Ge7As7P24 [P-1] (gap: HSE06, wavelength: 589, thickness: 500) was studied in an independent-particle absorption spectrum (r2SCAN+rVV10, shifted to HSE06's gap), where its theoretical absorption onset offset E_onset − E_g equals 0.13 eV, its n(589 nm) equals 3.94 and its Δn at 589 nm equals 0.479. Cu2GeSiHI3 [P3m1] was studied in an independent-particle absorption spectrum (r2SCAN, shifted to HSE06's gap), where its theoretical absorption onset offset E_onset − E_g equals 0.03 eV, its Δn at 589 nm equals 0.027 and its n(589 nm) equals 2.71. Na2Li2SrBi2 [R-3m] was studied in an independent-particle absorption spectrum (r2SCAN, shifted to HSE06+D3's gap), where its theoretical absorption onset offset E_onset − E_g equals 0.25 eV. Within an independent-particle absorption spectrum (r2SCAN, shifted to HSE06's gap), witherite (BaCO3) [Pnma] (gap: HSE06, wavelength: 589, thickness: 500) is found to have a theoretical absorption onset offset E_onset − E_g of 0.90 eV, a n(589 nm) of 1.65 and a Δn at 589 nm of 0.145. Experimentally, BaCO3 (Pnma) has a refractive index of 1.62 (aragonite type, average over the principal directions) and a size of the birefringence of 0.148 (witherite, at 589 nm, gamma minus alpha). Within an independent-particle absorption spectrum (r2SCAN+rVV10, shifted to HSE06's gap), BaIn4Te7 [Pmn21] is found to have a theoretical absorption onset offset E_onset − E_g of 0.19 eV. Within an independent-particle absorption spectrum (r2SCAN, shifted to G0W0's gap), cotunnite-type ZrO2 [Pnma] is found to have a theoretical absorption onset offset E_onset − E_g of 0.93 eV, a Δn at 230 nm of 0.076 and a n(230 nm) of 2.74. Measurements on ZrO2 (baddeleyite, P21/c) find a size of the birefringence of 0.07 (greatest minus least index). Measurements on ZrO2 (phase not stated) find a refractive index of 2.1 (at 633 nm). Within an independent-particle absorption spectrum (r2SCAN, shifted to HSE06's gap), InAlS2 [R3m] is found to have a theoretical absorption onset offset E_onset − E_g of 0.89 eV, a Δn at 589 nm of 0.027 and a n(589 nm) of 2.67. Ba2ZrSbO6 [R3] was studied in an independent-particle absorption spectrum (r2SCAN, shifted to HSE06's gap), where its theoretical absorption onset offset E_onset − E_g equals 0.11 eV, its Δn at 589 nm equals 0.047 and its n(589 nm) equals 2.22. Within an independent-particle absorption spectrum (r2SCAN, shifted to HSE06's gap), CrTiTaO6 [P42nm] (gap: HSE06, wavelength: 193, thickness: 500) is found to have a theoretical absorption onset offset E_onset − E_g of 0.23 eV, a n(193 nm) of 2.41 and a Δn at 193 nm of 0.218. Within an independent-particle absorption spectrum (r2SCAN, shifted to HSE06's gap), GaN3 [C2/c] is found to have a theoretical absorption onset offset E_onset − E_g of 0.63 eV, a Δn at 589 nm of 1.025 and a n(589 nm) of 2.52. Ba13GeO14 [P21/m] (gap: HSE06, wavelength: 589, thickness: 500) was studied in an independent-particle absorption spectrum (r2SCAN, shifted to HSE06's gap), where its theoretical absorption onset offset E_onset − E_g equals 0.39 eV, its n(589 nm) equals 2.05 and its Δn at 589 nm equals 0.169. ZnAl2Te4 [I-42m] (gap: G0W0, wavelength: 193, thickness: 500) was studied in an independent-particle absorption spectrum (r2SCAN, shifted to G0W0's gap), where its theoretical absorption onset offset E_onset − E_g equals 0.16 eV, its n(193 nm) equals 2.12 and its Δn at 193 nm equals 0.248. Within an independent-particle absorption spectrum (r2SCAN, shifted to HSE06's gap), Cu2Ge2HI3 [P3m1] is found to have a theoretical absorption onset offset E_onset − E_g of 0.01 eV, a Δn at 589 nm of 0.100 and a n(589 nm) of 2.74. Within an independent-particle absorption spectrum (r2SCAN+rVV10, shifted to HSE06's gap), NaDyS2 [R-3m] (remark: 4f levels left out) is found to have a theoretical absorption onset offset E_onset − E_g of 0.90 eV, a Δn at 589 nm of 0.138 and a n(589 nm) of 2.33. Within an independent-particle absorption spectrum (r2SCAN, shifted to HSE06's gap), ordered Hf0.3Ti0.7O2 [P2/c] (gap: HSE06, wavelength: 589, thickness: 500) is found to have a theoretical absorption onset offset E_onset − E_g of 0.09 eV, a n(589 nm) of 2.36 and a Δn at 589 nm of 0.151. Within an independent-particle absorption spectrum (r2SCAN+rVV10, shifted to HSE06's gap), Zn4Sn2SeS3Cl8 [Pm] is found to have a theoretical absorption onset offset E_onset − E_g of 0.62 eV, a Δn at 589 nm of 0.140 and a n(589 nm) of 2.20. Within an independent-particle absorption spectrum (r2SCAN+rVV10, shifted to HSE06's gap), Dy9S8F11 [C2/m] (remark: 4f levels left out) is found to have a theoretical absorption onset offset E_onset − E_g of 0.44 eV, a Δn at 589 nm of 0.233 and a n(589 nm) of 2.36. Within an independent-particle absorption spectrum (r2SCAN, shifted to G0W0's gap), Mg2Ti3O8 [P-1] (gap: G0W0, wavelength: 589, thickness: 500) is found to have a theoretical absorption onset offset E_onset − E_g of 0.17 eV, a n(589 nm) of 2.08 and a Δn at 589 nm of 0.217. Within r2SCAN+U, CuO [P-1] (gap: own, wavelength: 589, thickness: 30) is found to have a theoretical absorption onset offset E_onset − E_g of 0.24 eV, a theoretical Kane energy at the minimum direct band gap of 0.00 eV, a n(589 nm) of 3.92 and a Δn at 589 nm of 1.676. In experiments on CuO (tenorite, C2/c), the refractive index is 2.63 (at 589 nm, single value given for biaxial crystal) and the size of the birefringence is 0.54 (single crystal). Within an independent-particle absorption spectrum (r2SCAN, shifted to HSE06's gap), Cs11BaYZr5As12 [P1] is found to have a theoretical absorption onset offset E_onset − E_g of 0.09 eV. K2Ti2O5 [C2/m] (gap: HSE06, wavelength: 589, thickness: 500) was studied in an independent-particle absorption spectrum (r2SCAN, shifted to HSE06's gap), where its theoretical absorption onset offset E_onset − E_g equals 0.05 eV, its n(589 nm) equals 1.86 and its Δn at 589 nm equals 0.139. Within an independent-particle absorption spectrum (r2SCAN+rVV10, shifted to HSE06's gap), Zn5O8H8Br6 [P-1] is found to have a theoretical absorption onset offset E_onset − E_g of 0.09 eV, a Δn at 589 nm of 2.245 and a n(589 nm) of 2.70. Be2Si6H11 [P-1] was studied in an independent-particle absorption spectrum (r2SCAN, shifted to HSE06's gap), where its theoretical absorption onset offset E_onset − E_g equals 0.33 eV, its Δn at 589 nm equals 0.555 and its n(589 nm) equals 2.11. Pb2HfTiO6 [R3] was studied in an independent-particle absorption spectrum (r2SCAN, shifted to HSE06's gap), where its theoretical absorption onset offset E_onset − E_g equals 0.64 eV, its Δn at 589 nm equals 0.080 and its n(589 nm) equals 2.06.